Calculated properties

- adsorbate-free Ru(0001), Br atom (bonded to Si) of intact adsorbed SiBr4, coverage 0.99 per nm²: r2SCAN on r2SCAN+rVV10 geometries (remark: at best metastable, as a reacted form is lower) Br Bader charge (ground state) -0.63 e
- CdTe, Br incorporated on the Te sublattice paired with a vacancy on the Cd sublattice (Br$_{Te}$–V$_{Cd}$), charge -1, atom: Br with 3 Cd at 2.84 Å, part of the defect: r²SCAN net Bader charge on Br in the ground state -0.59 e
- bare monoclinic ZrO2(-111), Br atom (bonded to O and Zr of the surface) of reacted Br2 (split into Br (on Zr) and Br (on O and Zr)), coverage 0.75 per nm²: r2SCAN on r2SCAN+rVV10 geometries (remark: other products may be lower; less sure, as electrons probably drifted into a level that the hole pulls down) Bader charge of Br with the core hole (hole charge included) 0.58 e, gain in QTAIM electron population of the adsorbate due to the core hole (exaggerates the charge transfer) 0.51
- Ta (space group Im$\bar{3}$m), diffusion of interstitial Br, at the highest saddle for diffusion in three dimensions, Br next to 8 Ta: r²SCAN partial charge on bromine from Bader analysis -1.06 e, Bader atomic volume of bromine 17.6 Å^3